DFT results

Crystal  Space group  System  Functional  Result
Sc5ZrN6  C2/m  -  BEEF-vdW  electronic density of states near the Fermi level (within about 0.4 eV) 0.134 states/eV per atom
tetragonal PdTiMg  P4/nmm  Pd_Ti⁰, calculated in a cell of 54 atoms  r²SCAN+rVV10  electronic density of states near the Fermi level (within about 0.4 eV) 0.532 states/eV per atom
tetragonal Cu2MoTi5  I4/mmm  V_Mo⁰, calculated in a cell of 32 atoms  HSE06  electronic density of states near the Fermi level (within about 0.4 eV) 0.973 states/eV per atom
TaCo2Al  Fm-3m  As substituting for Al, 1 in 8  PBEsol  electronic density of states near the Fermi level (within about 0.4 eV) 0.633 states/eV per atom; spin polarisation near the Fermi level -26.70 %; net spin magnetic moment per cell 15.98 μB; maximum local spin moment 1.002 μB
rock-salt ScN  Fm-3m  Rh substituting for Sc, 1 in 27  PBEsol  electronic density of states near the Fermi level (within about 0.4 eV) 0.039 states/eV per atom
Ti2GaC  R-3m  neutral Ga vacancy, 64-atom cell  r²SCAN+SOC  electronic density of states near the Fermi level (within about 0.4 eV) 0.394 states/eV per atom
orthorhombic AlAu2Ca  Pnma  In_Al, site fraction 1/8  r²SCAN+SOC  electronic density of states near the Fermi level (within about 0.4 eV) 0.326 states/eV per atom
orthorhombic Sn3PtSr  Fmm2  -  HSE06  electronic density of states near the Fermi level (within about 0.4 eV) 0.308 states/eV per atom
rhombohedral Al6AuLa2Ge4  R-3m  Al_Au⁰, calculated in a cell of 52 atoms  PBEsol  electronic density of states near the Fermi level (within about 0.4 eV) 0.335 states/eV per atom
hexagonal ordered InTa0.5Nb0.5N2  P-6m2  -  PBEsol  electronic density of states near the Fermi level (within about 0.4 eV) 0.097 states/eV per atom
inverse trirutile V2WO6  -  Ir_V, site fraction 1/8  SCAN+rVV10  electronic density of states near the Fermi level (within about 0.4 eV) 0.243 states/eV per atom; spin polarisation near the Fermi level 96.31 %; net spin magnetic moment per cell 14 μB; maximum local spin moment 1.823 μB
tetragonal ordered Ba0.5Ca0.5IrN  P-4m2  -  LDA  electronic density of states near the Fermi level (within about 0.4 eV) 0.402 states/eV per atom